First-principles data

monoclinic Mg4AgIn7 (C2/m) by r²SCAN => colour CIELAB (L*) 95, colour CIELAB (a*) -1, colour CIELAB (b*) -1, colour CIELAB (C*) 1
tetragonal SrMgPd (P4/nmm) by r²SCAN => states at the Fermi level per eV per atom of its element (Sr 4d) 0.35, states at the Fermi level per eV per atom of its element (Pd 4d) 0.080
triclinic K9Sm3Si12O32F2 (P-1) by r²SCAN => bulk modulus 56 GPa
monoclinic MoO2(TeO3) (Cc) by r²SCAN => electrons per atom (filled shells, O 2p) 4.8, band centre from the valence band top (filled shells, O 2p) -2.69 eV
tetragonal Pd9InAl2 (P4/mmm) by r²SCAN => plasma frequency 5.00 eV, rms Fermi velocity 4.47 ×10⁵ m/s, resistivity times mean free path 10.6 ×10⁻¹⁶ Ω m², lowest plasma frequency 4.81 eV, highest plasma frequency 5.09 eV, resistivity times mean free path along best axis 10.2 ×10⁻¹⁶ Ω m²
orthorhombic CaSnN2 (Pna21) by r²SCAN => energy above hull 25 meV/atom, cohesive energy 4.31 eV/atom, density 4.70 g/cm³, formation energy with spin-orbit coupling -0.575 eV/atom
CsPd2F5 (Imma) by r²SCAN => magnetic moment 0.00 μB per atom
orthorhombic Ca2GaBiSb (Pmmn) by r²SCAN+rVV10 => electrons per atom (filled shells, Ga 4s) 1.3, band centre from the Fermi level (filled shells, Ga 4s) -6.80 eV, electrons per atom (filled shells, Ga 4p) 2.6, electrons per atom (filled shells, Bi 6s) 1.8, band centre from the Fermi level (filled shells, Bi 6s) -11.28 eV, electrons per atom (filled shells, Bi 6p) 3.8
tetragonal Ta5Mo4Fe (P4/mmm) by r²SCAN => sizes of spin moments (with spin-orbit coupling, Fe) 1.81 μB
tetragonal Zr4IrAl (I422) by r²SCAN => colour CIELAB (L*) 80, colour CIELAB (a*) 0.00, colour CIELAB (b*) 2, colour CIELAB (C*) 2
orthorhombic AgZn2Al (Pmmm) by r²SCAN => colour CIELAB (L*) 92, colour CIELAB (a*) -2, colour CIELAB (b*) 6, colour CIELAB (C*) 6
Cu6Se2S (C2/m) by r²SCAN => absorption of a small sphere in water (400 to 700 nm) 13 μm²/μm³, absorption of a small sphere in water (700 to 1350 nm) 2.8 μm²/μm³
orthorhombic Fr5AuH4 (Immm) by r²SCAN+rVV10 => nearest neighbours (Fr–H) 3.14 Å, nearest neighbours (Fr–Au) 3.36 Å
RbAu2As (Cmcm) by HSE06 => calculated least direct gap 1.69 eV, calculated band gap with spin-orbit coupling 1.42 eV, calculated least direct gap with spin-orbit coupling 1.70 eV
orthorhombic Sr2CuGe3 (Fmmm) by r²SCAN => bulk modulus 58 GPa
C5H6OS2 (P21/c) by HSE06 => calculated least direct gap 4.27 eV, calculated band gap with spin-orbit coupling 4.19 eV
Sc3ZrGa12 (P4/mmm) by r²SCAN => resistivity times mean free path along worst axis 12.5 ×10⁻¹⁶ Ω m²
cubic La12InSi6 (Im-3) by r²SCAN => reflectance (450 nm) 49 %, reflectance (550 nm) 56 %, reflectance (633 nm) 57 %, reflectance (650 nm) 56 %
tetragonal NaCd2InO4 (I-42m) by r²SCAN => distance to the next valence band 0.00 eV
orthorhombic LaPS (Pnma) by r²SCAN => calculated band gap 0.00 eV
Ce5Sn3 (P63/mcm) by r²SCAN => nearest neighbours (Ce–Sn) 3.22 Å, nearest neighbours (Ce–Ce) 3.30 Å
orthorhombic TlIn3Br4 (Cmmm) by r²SCAN+rVV10 => mean Bader basin volume (Tl) 32.6 Å³, mean Bader basin volume (In) 31.5 Å³, mean Bader basin volume (Br) 38.9 Å³
tetragonal Zr4AgAu3 (P4mm) by r²SCAN => states at the Fermi level 0.52 per eV per atom
Na2MgInF7 (Pnma) by r²SCAN => elastic constant (C44) 39.3 GPa, elastic constant (C55) 34.0 GPa, elastic constant (C66) 38.6 GPa